Computed values

K2ScSbTe2S2 [P2/m] / vdW-DF2 (remark: doubtful: it includes the strain energy of another functional's geometry) / enthalpy of mixing ΔH_mix from the P2/m end members K₂ScSbTe₄ and K₂ScSbS₄: 86.48 meV atom⁻¹